{"formula": "Al2O3", "case": "(0001) film, about 13 Å thick", "xc": "DFT (r2SCAN)", "ionization energy [eV]": 6.9}
{"formula": "HfZrS3Te", "sg": "Cm", "case": "sheet, 3 layers", "xc": "r2SCAN+D3(BJ)", "remark": "doubtful: the smearing may have much effect on the result", "ionization energy [eV]": 5.2}